Simulation summary

SOGGA gives a neutral zinc-site vacancy in Ir3Zn [P-6m2] (Ir-rich limit, 36-atom supercell) (remark: doubtful: it includes the strain energy of another functional's geometry) a ΔE_f of 1.89 eV.
BEEF-vdW predicts that a neutral titanium-on-scandium antisite (site 2 of 4) in ordered Sc2Hf0.5Ti0.5O5 [Cm] (relative to the pure elements, supercell of 48 atoms) (remark: doubtful: it includes the strain energy of another functional's geometry) has a ΔE_f of 1.88 eV.
DFT (LDA) predicts that neutral hydrogen in an interstitial position in Ca2PbI6 [P-31m] (relative to the pure elements, supercell of 27 atoms) (remark: doubtful: it includes the strain energy of another functional's geometry) has a ΔE_f of 1.87 eV.
OFR2 predicts that a neutral Ge interstitial in HfTiGe2O8 [Cm] (36-atom cell, from the pure elements) (remark: doubtful: it includes the strain energy of another functional's geometry) has a ΔE_f of 5.01 eV.
DFT-r2SCAN predicts that a neutral N vacancy (site 2 of 7) in Ga4Al4N7As [Cm] (32-atom cell, from the pure elements) has a ΔE_f of 3.49 eV.
rev-vdW-DF2 gives a neutral copper-on-tin antisite (site 1 of 2) in Au4CuSn3 [P-6m2] (relative to the pure elements, supercell of 32 atoms) (remark: doubtful: it includes the strain energy of another functional's geometry) a ΔE_f of 0.19 eV.
HSE06+D3(BJ) gives neutral hydrogen in an interstitial position in NbWS4 [P1] (relative to the pure elements, supercell of 36 atoms) (remark: doubtful: it includes the strain energy of another functional's geometry) a ΔE_f of -0.30 eV.
r²SCAN+D4 gives a neutral copper self-interstitial in BaCu2O3 [Cmmm] (relative to the pure elements, supercell of 36 atoms) a ΔE_f of 0.87 eV.